Simulation summary

formula; space group; functional; plasma frequency [eV]; rms Fermi velocity [×10⁵ m/s]; resistivity times mean free path [×10⁻¹⁶ Ω m²]; lowest plasma frequency [eV]; highest plasma frequency [eV]; resistivity times mean free path along best axis [×10⁻¹⁶ Ω m²]
La2Pd4SnP3; P-4m2, tetragonal; r2SCAN; 2.95; 4.07; 24.6; 1.69; 3.41; 18.9
HfTi5N5; C2/m, monoclinic; r2SCAN; 3.62; 3.24; 14.3; 2.91; 3.95; 12.7
YScAu4Al2; R-3m, rhombohedral; r2SCAN; 5.69; 7.98; 12.5; 5.13; 5.95; 11.6
LaMgZn5; Pnma, orthorhombic; r2SCAN; 3.05; 3.88; 22.1; 2.73; 3.45; 17.8